Simulation summary

| Formula | Space group | System | Theory | Phonon resistivity ρ_ph perpendicular to c at T = 300 K [micro-ohm cm] | c-axis resistivity due to electron-phonon scattering at 300 K [micro-ohm cm] | λ | Mean free path l_e of conduction electrons at 300 K [nm] | lab value |
|---|---|---|---|---|---|---|---|---|
| AgAl4 | R-3m | - | DFT (r2SCAN) | 4.788 | 5.214 | 0.367 | 18.68 | - |
| NbTiB₄ | P6/mmm | same cell size and shape as ZrTiB₄ | DFT (PBEsol) | 6.918 | 7.784 | 0.324 | 13.30 | - |
| Ca₄AgZn | P4/mmm | - | DFT (r2SCAN) | 20.49 | 14.29 | 0.294 | 10.00 | - |
| Ta₂NbC₃ | P4/nmm | - | DFT (PBEsol) | 14.17 | 33.02 | 0.634 | 5.539 | - |
| BaNbCuAs2 | I-4m2 | - | DFT (r2SCAN) | 73.15 | 283.5 | 0.869 | 2.483 | - |
| PdAu₃ | I4/mmm | - | DFT (PBEsol) | 2.118 | 1.948 | 0.106 | 49.96 | - |
| HfZrCN | P-6m2 | - | DFT (r2SCAN) | 43.50 | 25.20 | 0.527 | 5.786 | - |
| Ag₃Cu | P6₃/mmc | - | DFT (r2SCAN) | 3.070 | 2.535 | 0.204 | 30.92 | - |
| Pd₅Mg | P6̄2m | same cell size and shape as Pd₅Zn | DFT (PBEsol) | 15.69 | 23.35 | 0.214 | 8.593 | - |
| Ti₃W₂Al | P4/mmm | - | DFT (r2SCAN) | 20.07 | 153.3 | 0.686 | 3.376 | - |
| Rh₃In | I4/mmm | - | DFT (r2SCAN) | 46.38 | 51.98 | 0.401 | 7.073 | - |
| ScZrCu₄Ga₂ | P6̄m2 | - | DFT (r2SCAN) | 18.95 | 50.36 | 0.334 | 7.518 | - |
| ordered Ba₂Sb₀.₅As₀.₅ | P4/mmm | - | DFT (r2SCAN) | 66.86 | 62.43 | 0.285 | 6.072 | - |
| Nb₃B₂ | P4/mbm | - | DFT (r2SCAN) | 10.99 | 6.495 | 0.209 | 17.57 | resistivity = 45 μΩ cm (300 K) |
| Sc₄CNO₂ | I4/mmm | - | DFT (r2SCAN) | 15.27 | 14.23 | 0.265 | 13.02 | - |
| TiTa₂V₃N₆ | P3m1 | - | DFT (r2SCAN) | 33.23 | 276.5 | 0.383 | 12.60 | - |